Simulation summary

When a sheet of WMo3S8 (+4.5% uniaxial strain along a shortest lattice vector, other dimensions held) is calculated with HSE06@PBE, the valence band maximum below the vacuum level is 5.91 eV.